First-principles data

Q: What does DFT-r2SCAN give for monoclinic Co8Ni3 (No. 12)?
A: The volume is 10.7 Å³/atom.

Task: estimate the DFT-r2SCAN result for V5MoAl2 (P-4m2).
Answer: volume 13.9 Å³/atom